* Ce$_{3}$Co$_{7}$P$_{5}$ (I-4m2): r²SCAN mass density 7.62 g cm⁻³, decomposition energy (negative if stable) 16 meV/atom, E$_{coh}$ per atom 5.03 eV/atom, electronic density of states at the Fermi level N(E$_{F}$) 0.28 per eV per atom